Calculated properties

Calculations on gaseous Pd(CO)3⁻ (doublet, anion of: tricarbonylpalladium) with ωB97X-D3(BJ) yield a zero-point vibrational energy of 0.589 eV, a lowest harmonic vibrational wavenumber of 51 cm^-1 and a highest harmonic frequency ω_max of 2036 cm^-1.

With ωB97X-D3(BJ), we obtain for gaseous HfH(NMe2)⁺ (doublet, cation of: (dimethylamido)hydridohafnium) a zero-point vibrational energy of 2.384 eV.